Computed values

Co_Al at the Σ5 (310)[001] STGB of CsCl-type NiAl, substitutional at an Al site 1.9 Å from the GB plane, one solute per 0.78 nm²; r2SCAN (remark: not checked against measurements); segregation energy from a substitutional site in bulk NiAl (negative if bound) 0.03 eV
Si substituting for Al at the coincidence interface of NiAl(110) with O-terminated α-quartz SiO2(0001), substituting on the most compressed Al site, one solute atom per 1.74 nm², matched at 15:8 surface cells, rotated by 30°, SiO2 strained by 2.9% and 0.8%; r2SCAN (remark: not checked against measurements; an idealized interface, with no sites tried inside the SiO2; the partner has distorted); segregation energy from a substitutional site in bulk NiAl (negative if bound) 0.85 eV